Calculations on an O atom (bonded to 3 In and 1 Zn at 2.02 to 2.30 Å) in amorphous-phase InGaZnO4 (defect-free, quenched sample 3) with HSE06 on r2SCAN geometries (remark: such values missed their lab check; a learned potential made the glass) yield a ¹⁷O quadrupole coupling constant (C_Q) of 2.41 MHz.